Relaxed structures from a DFT study of H2 adsorbed on Ru(10-15) precovered with 1.8 chd per nm²

They can include metastable forms and reference structures, such as a clean host or a free molecule. Learned potentials proposed many of the starting structures, and made any amorphous part.

A slab (C18H26Ru100), relaxed in rev-vdW-DF2 with the first 50 atoms held:
144
Lattice="14.2115 0 0 -6.4626 11.9131 0 0 0 25" pbc="T T F"
Ru 7.378 0.919 6
Ru 6.086 3.301 6
Ru 4.793 5.684 6
Ru 3.501 8.067 6
Ru 2.208 10.449 6
Ru 0.273 0.148 6.134
Ru -1.02 2.53 6.134
Ru -2.312 4.913 6.134
Ru -3.605 7.296 6.134
Ru -4.897 9.678 6.134
Ru 4.793 1.058 6.803
Ru 3.501 3.441 6.803
Ru 2.208 5.824 6.803
Ru 0.916 8.206 6.803
Ru -0.377 10.589 6.803
Ru 11.899 0.287 6.937
Ru 10.607 2.67 6.937
Ru 9.314 5.053 6.937
Ru 8.022 7.435 6.937
Ru 6.729 9.818 6.937
Ru 2.208 1.198 7.607
Ru 0.916 3.581 7.607
Ru -0.377 5.963 7.607
Ru -1.669 8.346 7.607
Ru -2.962 10.729 7.607
Ru 9.314 0.427 7.741
Ru 8.022 2.81 7.741
Ru 6.729 5.192 7.741
Ru 5.437 7.575 7.741
Ru 4.144 9.957 7.741
Ru -0.377 1.338 8.411
Ru -1.669 3.72 8.411
Ru -2.962 6.103 8.411
Ru -4.254 8.485 8.411
Ru -5.547 10.868 8.411
Ru 6.729 0.567 8.544
Ru 5.437 2.949 8.544
Ru 4.144 5.332 8.544
Ru 2.852 7.714 8.544
Ru 1.559 10.097 8.544
Ru 11.25 1.477 9.214
Ru 9.957 3.86 9.214
Ru 8.665 6.242 9.214
Ru 7.372 8.625 9.214
Ru 6.08 11.008 9.214
Ru 4.144 0.706 9.348
Ru 2.852 3.089 9.348
Ru 1.559 5.471 9.348
Ru 0.267 7.854 9.348
Ru -1.026 10.237 9.348
Ru 8.666 1.621 10.013
Ru 7.378 4.004 10.011
Ru 6.088 6.391 10.014
Ru 4.795 8.768 10.031
Ru 3.5 11.152 10.014
Ru 1.568 0.852 10.124
Ru 0.276 3.235 10.133
Ru -1.013 5.611 10.128
Ru -2.307 8.004 10.117
Ru -3.598 10.38 10.117
Ru 6.093 1.764 10.769
Ru 4.784 4.136 10.786
Ru 3.492 6.52 10.774
Ru 2.201 8.906 10.775
Ru 0.91 11.293 10.785
Ru 13.173 0.984 10.926
Ru 9.302 8.127 10.944
Ru 8.003 10.512 10.941
Ru 11.879 3.365 10.958
Ru 10.597 5.745 10.95
Ru 3.473 1.897 11.644
Ru 2.176 4.268 11.65
Ru 0.886 6.642 11.61
Ru -1.689 11.405 11.641
Ru 10.578 1.113 11.718
Ru 9.295 3.499 11.709
Ru 7.99 5.882 11.722
Ru 6.705 8.264 11.728
Ru -0.393 9.032 11.651
Ru 5.399 10.653 11.717
Ru 0.891 2.005 12.34
Ru -0.412 4.426 12.335
Ru -1.668 6.802 12.312
Ru -2.994 9.182 12.328
Ru -4.252 11.541 12.317
Ru 7.981 1.24 12.468
Ru 6.684 3.631 12.468
Ru 5.403 5.987 12.461
Ru 4.084 8.382 12.483
Ru 2.795 10.794 12.468
Ru 10.025 7.008 13.141
Ru 8.722 9.345 13.083
Ru 7.409 11.695 13.118
Ru 12.608 2.174 13.154
Ru 4.196 3.817 13.227
Ru 11.283 4.618 13.168
Ru 0.304 10.966 13.226
Ru 5.46 1.429 13.282
Ru 2.893 6.142 13.317
Ru 1.508 8.61 13.302
H 1.228 2.371 14.379
H 8.487 4.19 14.404
H 4.66 8.506 14.402
H 5.944 1.159 14.929
H 5.497 1.991 14.926
C 6.541 11.786 15.127
C 12.499 1.232 15.189
C -0.823 2.349 15.207
C 10.489 4.371 15.211
C -3.39 6.851 15.206
C 9.408 7.053 15.22
H 5.824 10.965 15.216
C -6.266 11.551 15.239
C 0.676 2.139 15.341
C 8.981 4.518 15.342
C -2.858 5.497 15.261
H 7.479 6.085 15.302
C 3.643 6.742 15.32
C 1.329 7.697 15.303
H 11.44 1.363 15.436
C 2.231 6.564 15.373
H 0.258 7.498 15.416
H -2.706 7.68 15.402
C 4.229 8.141 15.392
C 1.834 9.029 15.42
H 9.069 8.06 15.509
H 8.25 10.533 15.522
H 2.135 0.549 15.556
H -1.202 3.282 15.629
H 10.889 3.422 15.573
H -1.813 5.379 15.565
H 1.817 5.596 15.679
H 4.273 5.938 15.709
C 8.5 5.937 15.694
H 3.629 10.21 15.664
C 1.077 0.733 15.803
H 1.135 9.797 15.773
C 3.255 9.204 15.915
H 1.098 2.897 16.026
H 5.146 8.124 16.008
H 8.627 3.81 16.112
H 8.432 6.029 16.797
H 0.994 0.692 16.908
H 3.234 9.139 17.022

A slab (C18H26Ru100), relaxed in rev-vdW-DF2 with the first 50 atoms held:
144
Lattice="14.2115 0 0 -6.4626 11.9131 0 0 0 25" pbc="T T F"
Ru 7.378 0.919 6
Ru 6.086 3.301 6
Ru 4.793 5.684 6
Ru 3.501 8.067 6
Ru 2.208 10.449 6
Ru 0.273 0.148 6.134
Ru -1.02 2.53 6.134
Ru -2.312 4.913 6.134
Ru -3.605 7.296 6.134
Ru -4.897 9.678 6.134
Ru 4.793 1.058 6.803
Ru 3.501 3.441 6.803
Ru 2.208 5.824 6.803
Ru 0.916 8.206 6.803
Ru -0.377 10.589 6.803
Ru 11.899 0.287 6.937
Ru 10.607 2.67 6.937
Ru 9.314 5.053 6.937
Ru 8.022 7.435 6.937
Ru 6.729 9.818 6.937
Ru 2.208 1.198 7.607
Ru 0.916 3.581 7.607
Ru -0.377 5.963 7.607
Ru -1.669 8.346 7.607
Ru -2.962 10.729 7.607
Ru 9.314 0.427 7.741
Ru 8.022 2.81 7.741
Ru 6.729 5.192 7.741
Ru 5.437 7.575 7.741
Ru 4.144 9.957 7.741
Ru -0.377 1.338 8.411
Ru -1.669 3.72 8.411
Ru -2.962 6.103 8.411
Ru -4.254 8.485 8.411
Ru -5.547 10.868 8.411
Ru 6.729 0.567 8.544
Ru 5.437 2.949 8.544
Ru 4.144 5.332 8.544
Ru 2.852 7.714 8.544
Ru 1.559 10.097 8.544
Ru 11.25 1.477 9.214
Ru 9.957 3.86 9.214
Ru 8.665 6.242 9.214
Ru 7.372 8.625 9.214
Ru 6.08 11.008 9.214
Ru 4.144 0.706 9.348
Ru 2.852 3.089 9.348
Ru 1.559 5.471 9.348
Ru 0.267 7.854 9.348
Ru -1.026 10.237 9.348
Ru 8.67 1.621 10.006
Ru 7.374 4.006 10.021
Ru 6.088 6.384 10.03
Ru 4.789 8.771 10.014
Ru 3.499 11.155 10.004
Ru 1.564 0.851 10.128
Ru 0.279 3.23 10.129
Ru -1.016 5.62 10.115
Ru -2.307 7.999 10.119
Ru -3.598 10.383 10.127
Ru 6.075 1.758 10.768
Ru 4.778 4.133 10.782
Ru 3.494 6.526 10.767
Ru 2.208 8.909 10.785
Ru 0.912 11.29 10.781
Ru 10.596 5.745 10.942
Ru 9.293 8.128 10.941
Ru 8.003 10.515 10.925
Ru 13.171 0.983 10.96
Ru 11.888 3.362 10.95
Ru 3.46 1.886 11.632
Ru 2.184 4.257 11.615
Ru 0.9 6.645 11.644
Ru -1.686 11.422 11.642
Ru 10.587 1.118 11.71
Ru 9.275 3.5 11.721
Ru 7.998 5.88 11.725
Ru 6.693 8.273 11.714
Ru -0.398 9.028 11.65
Ru 5.413 10.647 11.715
Ru 0.875 2.046 12.336
Ru -0.378 4.419 12.312
Ru -1.697 6.803 12.325
Ru -2.972 9.152 12.321
Ru -4.277 11.536 12.333
Ru 7.989 1.25 12.467
Ru 6.676 3.587 12.476
Ru 5.379 6.007 12.482
Ru 4.091 8.413 12.462
Ru 2.793 10.775 12.466
Ru 11.314 4.625 13.137
Ru 10.016 6.961 13.082
Ru 8.696 9.315 13.118
Ru 12.577 2.239 13.168
Ru 1.587 8.6 13.222
Ru 7.443 11.706 13.152
Ru 5.491 1.383 13.263
Ru 2.793 6.239 13.286
Ru 0.32 10.938 13.25
Ru 4.158 3.804 13.371
H 4.317 2.248 14.249
H 2.55 0.003 14.332
H 5.981 6.317 14.32
H 9.797 1.787 14.409
H 6.183 0.248 14.463
C 7.848 9.447 15.141
C 0.504 0.005 15.191
C 11.792 2.014 15.219
C -2.127 4.5 15.205
C 10.667 4.678 15.208
H 7.127 8.633 15.248
C -4.96 9.201 15.238
C 7.353 10.809 15.201
C 10.282 2.135 15.345
C -1.575 3.155 15.261
H 8.755 3.677 15.277
C 4.952 4.579 15.314
C 2.63 5.503 15.348
C 5.528 5.981 15.317
C -4.46 11.697 15.302
C 3.548 4.388 15.444
H -1.457 5.34 15.406
C 3.124 6.844 15.363
H 1.566 5.304 15.512
H 10.309 5.681 15.49
H 4.909 8.059 15.476
H 9.551 8.183 15.529
H -3.009 10.102 15.522
H 6.301 10.952 15.47
H 0.139 0.949 15.602
H 12.211 1.075 15.587
H -0.526 3.054 15.557
C 9.774 3.549 15.68
H 5.606 3.796 15.703
H 2.427 7.626 15.694
H 3.164 3.448 15.848
C 4.557 7.065 15.801
C -4.064 10.295 15.776
H 6.447 5.99 15.932
H 2.445 0.549 15.965
H 9.938 1.429 16.12
H 9.693 3.649 16.781
H 4.571 7.071 16.91
H -4.135 10.27 16.883

A slab (C18H26Ru100), relaxed in rev-vdW-DF2 with the first 50 atoms held:
144
Lattice="14.2115 0 0 -6.4626 11.9131 0 0 0 25" pbc="T T F"
Ru 7.378 0.919 6
Ru 6.086 3.301 6
Ru 4.793 5.684 6
Ru 3.501 8.067 6
Ru 2.208 10.449 6
Ru 0.273 0.148 6.134
Ru -1.02 2.53 6.134
Ru -2.312 4.913 6.134
Ru -3.605 7.296 6.134
Ru -4.897 9.678 6.134
Ru 4.793 1.058 6.803
Ru 3.501 3.441 6.803
Ru 2.208 5.824 6.803
Ru 0.916 8.206 6.803
Ru -0.377 10.589 6.803
Ru 11.899 0.287 6.937
Ru 10.607 2.67 6.937
Ru 9.314 5.053 6.937
Ru 8.022 7.435 6.937
Ru 6.729 9.818 6.937
Ru 2.208 1.198 7.607
Ru 0.916 3.581 7.607
Ru -0.377 5.963 7.607
Ru -1.669 8.346 7.607
Ru -2.962 10.729 7.607
Ru 9.314 0.427 7.741
Ru 8.022 2.81 7.741
Ru 6.729 5.192 7.741
Ru 5.437 7.575 7.741
Ru 4.144 9.957 7.741
Ru -0.377 1.338 8.411
Ru -1.669 3.72 8.411
Ru -2.962 6.103 8.411
Ru -4.254 8.485 8.411
Ru -5.547 10.868 8.411
Ru 6.729 0.567 8.544
Ru 5.437 2.949 8.544
Ru 4.144 5.332 8.544
Ru 2.852 7.714 8.544
Ru 1.559 10.097 8.544
Ru 11.25 1.477 9.214
Ru 9.957 3.86 9.214
Ru 8.665 6.242 9.214
Ru 7.372 8.625 9.214
Ru 6.08 11.008 9.214
Ru 4.144 0.706 9.348
Ru 2.852 3.089 9.348
Ru 1.559 5.471 9.348
Ru 0.267 7.854 9.348
Ru -1.026 10.237 9.348
Ru 8.669 1.615 10.005
Ru 7.379 4.009 10.005
Ru 6.085 6.385 10.03
Ru 4.792 8.77 10.015
Ru 3.498 11.154 10.003
Ru 1.565 0.852 10.131
Ru 0.28 3.228 10.128
Ru -1.015 5.621 10.115
Ru -2.304 7.998 10.119
Ru -3.601 10.383 10.127
Ru 6.074 1.762 10.787
Ru 4.783 4.139 10.774
Ru 3.492 6.526 10.774
Ru 2.211 8.907 10.785
Ru 0.908 11.285 10.783
Ru 10.597 5.745 10.943
Ru 9.293 8.129 10.938
Ru 8.002 10.515 10.925
Ru 13.17 0.983 10.959
Ru 11.888 3.361 10.951
Ru 3.455 1.879 11.643
Ru 2.179 4.262 11.608
Ru 0.901 6.641 11.646
Ru -1.697 11.416 11.633
Ru 10.585 1.113 11.707
Ru 9.289 3.503 11.709
Ru 7.997 5.878 11.725
Ru 6.69 8.269 11.718
Ru -0.4 9.033 11.655
Ru 5.411 10.644 11.715
Ru 0.876 2.044 12.336
Ru -0.377 4.418 12.31
Ru -1.697 6.804 12.324
Ru -2.974 9.152 12.321
Ru -4.281 11.536 12.337
Ru 7.991 1.24 12.49
Ru 6.707 3.627 12.473
Ru 5.372 5.999 12.483
Ru 4.094 8.411 12.47
Ru 2.787 10.78 12.466
Ru 11.32 4.629 13.14
Ru 10.011 6.958 13.081
Ru 8.695 9.312 13.117
Ru 12.578 2.239 13.17
Ru 1.596 8.599 13.217
Ru 7.439 11.704 13.152
Ru 5.464 1.444 13.264
Ru 4.167 3.756 13.307
Ru 2.798 6.23 13.307
Ru 0.318 10.904 13.261
H 7.071 2.316 13.807
H 5.845 0.078 14.362
H 9.8 1.817 14.415
H 5.915 6.092 14.422
H -3.929 11.907 14.359
C 7.83 9.43 15.133
C 11.8 2.014 15.222
C -2.096 4.496 15.2
C 10.699 4.688 15.218
H 7.107 8.615 15.226
C -4.979 9.185 15.239
C 7.334 10.792 15.196
C -5.98 11.902 15.199
C -1.556 3.147 15.26
H 8.777 3.707 15.322
C 4.865 4.342 15.323
C 2.568 5.342 15.304
C -4.481 11.682 15.323
C 10.291 2.151 15.352
C 3.449 4.192 15.353
H 1.493 5.164 15.41
H -1.418 5.332 15.393
C 5.478 5.728 15.411
C 3.1 6.662 15.435
H 10.354 5.694 15.502
H 9.531 8.166 15.527
H -3.031 10.085 15.542
H 6.279 10.932 15.454
H 0.114 0.929 15.616
H 12.21 1.071 15.591
H -0.508 3.037 15.556
H 3.013 3.226 15.63
H 5.473 3.521 15.711
C 9.803 3.567 15.703
H 4.916 7.806 15.696
H 2.415 7.442 15.785
C -4.087 10.277 15.791
C 4.522 6.805 15.936
H 2.415 0.528 16
H 6.393 5.689 16.029
H 9.941 1.441 16.122
H 9.746 3.663 16.806
H -4.166 10.244 16.897
H 4.492 6.733 17.043

A slab (C18H26Ru100), relaxed in rev-vdW-DF2 with the first 50 atoms held:
144
Lattice="14.2115 0 0 -6.4626 11.9131 0 0 0 25" pbc="T T F"
Ru 7.378 0.919 6
Ru 6.086 3.301 6
Ru 4.793 5.684 6
Ru 3.501 8.067 6
Ru 2.208 10.449 6
Ru 0.273 0.148 6.134
Ru -1.02 2.53 6.134
Ru -2.312 4.913 6.134
Ru -3.605 7.296 6.134
Ru -4.897 9.678 6.134
Ru 4.793 1.058 6.803
Ru 3.501 3.441 6.803
Ru 2.208 5.824 6.803
Ru 0.916 8.206 6.803
Ru -0.377 10.589 6.803
Ru 11.899 0.287 6.937
Ru 10.607 2.67 6.937
Ru 9.314 5.053 6.937
Ru 8.022 7.435 6.937
Ru 6.729 9.818 6.937
Ru 2.208 1.198 7.607
Ru 0.916 3.581 7.607
Ru -0.377 5.963 7.607
Ru -1.669 8.346 7.607
Ru -2.962 10.729 7.607
Ru 9.314 0.427 7.741
Ru 8.022 2.81 7.741
Ru 6.729 5.192 7.741
Ru 5.437 7.575 7.741
Ru 4.144 9.957 7.741
Ru -0.377 1.338 8.411
Ru -1.669 3.72 8.411
Ru -2.962 6.103 8.411
Ru -4.254 8.485 8.411
Ru -5.547 10.868 8.411
Ru 6.729 0.567 8.544
Ru 5.437 2.949 8.544
Ru 4.144 5.332 8.544
Ru 2.852 7.714 8.544
Ru 1.559 10.097 8.544
Ru 11.25 1.477 9.214
Ru 9.957 3.86 9.214
Ru 8.665 6.242 9.214
Ru 7.372 8.625 9.214
Ru 6.08 11.008 9.214
Ru 4.144 0.706 9.348
Ru 2.852 3.089 9.348
Ru 1.559 5.471 9.348
Ru 0.267 7.854 9.348
Ru -1.026 10.237 9.348
Ru 8.668 1.624 10.005
Ru 7.381 4.004 10.002
Ru 6.089 6.389 10.015
Ru 4.794 8.768 10.031
Ru 3.499 11.154 10.016
Ru 1.572 0.853 10.127
Ru 0.275 3.236 10.13
Ru -1.013 5.611 10.127
Ru -2.308 8.003 10.115
Ru -3.596 10.382 10.12
Ru 6.083 1.759 10.791
Ru 4.785 4.144 10.791
Ru 3.493 6.517 10.776
Ru 2.199 8.909 10.776
Ru 0.916 11.289 10.789
Ru 13.172 0.986 10.927
Ru 9.303 8.127 10.944
Ru 8.001 10.511 10.941
Ru 11.877 3.366 10.962
Ru 10.596 5.745 10.951
Ru 2.173 4.272 11.645
Ru 0.887 6.645 11.609
Ru -0.392 9.027 11.645
Ru 10.581 1.113 11.717
Ru 3.481 1.893 11.656
Ru 9.296 3.5 11.71
Ru 7.99 5.882 11.721
Ru 6.704 8.264 11.726
Ru 5.399 10.654 11.717
Ru -1.691 11.414 11.653
Ru 0.896 2.007 12.335
Ru -0.415 4.429 12.334
Ru -1.668 6.801 12.311
Ru -2.99 9.187 12.324
Ru -4.264 11.535 12.322
Ru 7.97 1.242 12.47
Ru 6.679 3.624 12.47
Ru 5.406 5.992 12.464
Ru 4.081 8.381 12.484
Ru 2.801 10.795 12.47
Ru 10.022 7.01 13.137
Ru 8.72 9.344 13.083
Ru 7.406 11.7 13.121
Ru 5.484 1.44 13.23
Ru 12.616 2.18 13.155
Ru 4.21 3.801 13.227
Ru 11.288 4.626 13.171
Ru 0.3 10.984 13.226
Ru 2.889 6.141 13.317
Ru 1.509 8.613 13.305
H 1.264 2.389 14.343
H 8.519 4.159 14.428
H 4.659 8.487 14.402
C 6.541 11.852 15.143
C 12.52 1.304 15.206
C -0.783 2.406 15.192
C 10.514 4.416 15.228
C -3.427 6.905 15.206
C 9.365 7.07 15.204
H 5.813 11.043 15.243
C -6.269 11.594 15.244
C 0.713 2.174 15.311
C -2.864 5.565 15.262
H 7.462 6.051 15.266
C 3.634 6.729 15.323
C 1.326 7.702 15.308
C 9.003 4.524 15.357
C 2.22 6.561 15.372
H 0.254 7.511 15.42
H -2.765 7.751 15.407
C 4.229 8.123 15.394
C 1.842 9.029 15.429
H 2.15 0.564 15.532
H 11.471 1.455 15.478
H 8.997 8.071 15.482
H 8.233 10.574 15.536
H -1.14 3.354 15.599
H 10.943 3.484 15.602
H -1.812 5.473 15.552
H 8.894 0.858 15.743
H 1.798 5.596 15.674
H 4.256 5.92 15.714
C 8.48 5.936 15.678
H 3.647 10.195 15.674
C 1.096 0.768 15.786
H 1.149 9.802 15.783
C 3.265 9.192 15.921
H 1.155 2.934 15.981
H 5.15 8.1 16.005
H 8.671 3.823 16.142
H 9.097 0.879 16.47
H 8.389 6.043 16.778
H 1.023 0.743 16.892
H 3.245 9.124 17.028

A slab (C18H26Ru100), relaxed in rev-vdW-DF2 with the first 50 atoms held:
144
Lattice="14.2115 0 0 -6.4626 11.9131 0 0 0 25" pbc="T T F"
Ru 7.378 0.919 6
Ru 6.086 3.301 6
Ru 4.793 5.684 6
Ru 3.501 8.067 6
Ru 2.208 10.449 6
Ru 0.273 0.148 6.134
Ru -1.02 2.53 6.134
Ru -2.312 4.913 6.134
Ru -3.605 7.296 6.134
Ru -4.897 9.678 6.134
Ru 4.793 1.058 6.803
Ru 3.501 3.441 6.803
Ru 2.208 5.824 6.803
Ru 0.916 8.206 6.803
Ru -0.377 10.589 6.803
Ru 11.899 0.287 6.937
Ru 10.607 2.67 6.937
Ru 9.314 5.053 6.937
Ru 8.022 7.435 6.937
Ru 6.729 9.818 6.937
Ru 2.208 1.198 7.607
Ru 0.916 3.581 7.607
Ru -0.377 5.963 7.607
Ru -1.669 8.346 7.607
Ru -2.962 10.729 7.607
Ru 9.314 0.427 7.741
Ru 8.022 2.81 7.741
Ru 6.729 5.192 7.741
Ru 5.437 7.575 7.741
Ru 4.144 9.957 7.741
Ru -0.377 1.338 8.411
Ru -1.669 3.72 8.411
Ru -2.962 6.103 8.411
Ru -4.254 8.485 8.411
Ru -5.547 10.868 8.411
Ru 6.729 0.567 8.544
Ru 5.437 2.949 8.544
Ru 4.144 5.332 8.544
Ru 2.852 7.714 8.544
Ru 1.559 10.097 8.544
Ru 11.25 1.477 9.214
Ru 9.957 3.86 9.214
Ru 8.665 6.242 9.214
Ru 7.372 8.625 9.214
Ru 6.08 11.008 9.214
Ru 4.144 0.706 9.348
Ru 2.852 3.089 9.348
Ru 1.559 5.471 9.348
Ru 0.267 7.854 9.348
Ru -1.026 10.237 9.348
Ru 8.668 1.624 10.005
Ru 7.381 4.004 10.002
Ru 6.089 6.389 10.016
Ru 4.794 8.768 10.032
Ru 3.499 11.154 10.016
Ru 1.571 0.853 10.128
Ru 0.275 3.234 10.131
Ru -1.013 5.611 10.127
Ru -2.308 8.003 10.114
Ru -3.596 10.382 10.12
Ru 6.083 1.759 10.791
Ru 4.784 4.144 10.791
Ru 3.493 6.518 10.775
Ru 2.199 8.908 10.776
Ru 0.916 11.289 10.789
Ru 13.174 0.986 10.926
Ru 9.303 8.127 10.945
Ru 8.002 10.511 10.941
Ru 11.877 3.366 10.961
Ru 10.596 5.744 10.951
Ru 2.171 4.271 11.644
Ru 0.887 6.644 11.609
Ru -0.392 9.027 11.644
Ru 10.58 1.113 11.715
Ru 3.48 1.892 11.657
Ru 9.296 3.499 11.709
Ru 7.99 5.882 11.722
Ru 6.704 8.263 11.727
Ru 5.399 10.654 11.717
Ru -1.69 11.414 11.652
Ru 0.894 2.007 12.337
Ru -0.414 4.428 12.335
Ru -1.667 6.801 12.31
Ru -2.99 9.186 12.324
Ru -4.263 11.536 12.323
Ru 7.971 1.242 12.47
Ru 6.679 3.626 12.47
Ru 5.406 5.992 12.464
Ru 4.081 8.381 12.486
Ru 2.8 10.795 12.471
Ru 10.028 7.011 13.14
Ru 8.721 9.344 13.084
Ru 7.403 11.696 13.119
Ru 5.483 1.44 13.23
Ru 12.61 2.176 13.155
Ru 4.208 3.8 13.226
Ru 11.286 4.624 13.171
Ru 0.3 10.984 13.226
Ru 2.888 6.14 13.316
Ru 1.508 8.612 13.305
H 1.228 2.354 14.385
H 8.498 4.219 14.428
H 4.667 8.5 14.395
C 6.512 11.812 15.127
C 12.485 1.261 15.193
C -0.824 2.368 15.208
C 10.504 4.413 15.225
C -3.384 6.894 15.199
C 9.412 7.09 15.219
H 5.785 10.999 15.207
C 7.913 11.558 15.248
C 0.672 2.139 15.348
C -2.848 5.542 15.26
H 7.488 6.117 15.324
C 3.648 6.735 15.314
C 1.335 7.694 15.31
H 11.428 1.405 15.443
C 8.996 4.556 15.36
C 2.235 6.559 15.374
H 0.265 7.497 15.425
H -2.702 7.727 15.385
C 4.236 8.133 15.387
C 1.843 9.025 15.426
H 9.071 8.099 15.5
H 8.202 10.537 15.534
H 2.11 0.534 15.585
H -1.191 3.308 15.623
H 10.911 3.469 15.594
H -1.8 5.429 15.554
H 1.821 5.592 15.681
H 4.277 5.93 15.7
C 8.513 5.975 15.708
H 3.641 10.201 15.671
C 1.051 0.731 15.819
H 1.146 9.792 15.784
C 3.266 9.194 15.916
H 1.103 2.896 16.028
H 5.156 8.112 15.999
H 8.649 3.851 16.136
H 8.454 6.074 16.81
H 0.955 0.694 16.923
H 3.248 9.124 17.023
H 5.642 5.634 17.844
H 5.966 6.29 18.014

A slab (C18H26Ru100), relaxed in rev-vdW-DF2 with the first 50 atoms held:
144
Lattice="14.2115 0 0 -6.4626 11.9131 0 0 0 25" pbc="T T F"
Ru 7.378 0.919 6
Ru 6.086 3.301 6
Ru 4.793 5.684 6
Ru 3.501 8.067 6
Ru 2.208 10.449 6
Ru 0.273 0.148 6.134
Ru -1.02 2.53 6.134
Ru -2.312 4.913 6.134
Ru -3.605 7.296 6.134
Ru -4.897 9.678 6.134
Ru 4.793 1.058 6.803
Ru 3.501 3.441 6.803
Ru 2.208 5.824 6.803
Ru 0.916 8.206 6.803
Ru -0.377 10.589 6.803
Ru 11.899 0.287 6.937
Ru 10.607 2.67 6.937
Ru 9.314 5.053 6.937
Ru 8.022 7.435 6.937
Ru 6.729 9.818 6.937
Ru 2.208 1.198 7.607
Ru 0.916 3.581 7.607
Ru -0.377 5.963 7.607
Ru -1.669 8.346 7.607
Ru -2.962 10.729 7.607
Ru 9.314 0.427 7.741
Ru 8.022 2.81 7.741
Ru 6.729 5.192 7.741
Ru 5.437 7.575 7.741
Ru 4.144 9.957 7.741
Ru -0.377 1.338 8.411
Ru -1.669 3.72 8.411
Ru -2.962 6.103 8.411
Ru -4.254 8.485 8.411
Ru -5.547 10.868 8.411
Ru 6.729 0.567 8.544
Ru 5.437 2.949 8.544
Ru 4.144 5.332 8.544
Ru 2.852 7.714 8.544
Ru 1.559 10.097 8.544
Ru 11.25 1.477 9.214
Ru 9.957 3.86 9.214
Ru 8.665 6.242 9.214
Ru 7.372 8.625 9.214
Ru 6.08 11.008 9.214
Ru 4.144 0.706 9.348
Ru 2.852 3.089 9.348
Ru 1.559 5.471 9.348
Ru 0.267 7.854 9.348
Ru -1.026 10.237 9.348
Ru 8.667 1.624 10.005
Ru 7.38 4.004 10.003
Ru 6.088 6.388 10.016
Ru 4.793 8.767 10.034
Ru 3.499 11.154 10.016
Ru 1.571 0.853 10.127
Ru 0.274 3.234 10.13
Ru -1.014 5.611 10.126
Ru -2.308 8.002 10.114
Ru -3.596 10.382 10.12
Ru 6.083 1.76 10.791
Ru 4.784 4.143 10.791
Ru 3.493 6.518 10.776
Ru 2.199 8.909 10.774
Ru 0.915 11.287 10.789
Ru 13.173 0.987 10.925
Ru 9.302 8.127 10.945
Ru 8.001 10.51 10.942
Ru 11.877 3.365 10.959
Ru 10.596 5.744 10.95
Ru 2.17 4.27 11.646
Ru 0.887 6.643 11.61
Ru -0.391 9.026 11.645
Ru 10.581 1.113 11.716
Ru 3.479 1.889 11.656
Ru 9.296 3.499 11.71
Ru 7.992 5.883 11.722
Ru 6.705 8.263 11.727
Ru 5.399 10.654 11.717
Ru -1.69 11.414 11.652
Ru 0.895 2.008 12.335
Ru -0.415 4.427 12.336
Ru -1.668 6.8 12.31
Ru -2.99 9.186 12.324
Ru -4.265 11.536 12.323
Ru 7.97 1.24 12.469
Ru 6.677 3.626 12.468
Ru 5.405 5.991 12.464
Ru 4.081 8.382 12.485
Ru 2.798 10.795 12.471
Ru 10.024 7.01 13.139
Ru 8.718 9.341 13.085
Ru 7.402 11.696 13.119
Ru 5.483 1.439 13.228
Ru 12.609 2.174 13.154
Ru 4.207 3.799 13.226
Ru 11.283 4.622 13.17
Ru 0.3 10.982 13.226
Ru 2.888 6.14 13.316
Ru 1.51 8.609 13.304
H 1.226 2.358 14.401
H 8.489 4.17 14.435
H 4.645 8.499 14.416
C 6.51 11.804 15.124
C 12.48 1.253 15.191
C -0.831 2.362 15.211
C 10.494 4.403 15.221
C -3.411 6.887 15.208
C 9.383 7.073 15.21
H 5.785 10.989 15.204
C 7.911 11.554 15.248
C -2.867 5.539 15.265
H 7.465 6.081 15.274
C 3.633 6.731 15.327
C 1.319 7.684 15.308
H 11.422 1.394 15.439
C 0.666 2.136 15.359
C 8.986 4.532 15.358
C 2.221 6.552 15.375
H 0.249 7.484 15.415
H -2.737 7.724 15.407
C 4.218 8.131 15.407
C 1.823 9.016 15.43
H 9.031 8.078 15.491
H 8.203 10.531 15.531
H 2.106 0.531 15.599
H -1.203 3.301 15.626
H 10.907 3.461 15.585
H -1.818 5.432 15.559
H 1.807 5.581 15.67
H 4.262 5.926 15.713
C 8.482 5.951 15.683
H 3.615 10.197 15.695
C 1.045 0.726 15.826
H 1.122 9.782 15.782
C 3.241 9.188 15.934
H 1.088 2.889 16.048
H 5.134 8.113 16.023
H 8.651 3.838 16.149
H 8.396 6.058 16.783
H 0.941 0.685 16.93
H 3.213 9.113 17.04
H 7.922 9.339 18.587
H 7.325 9.084 18.963
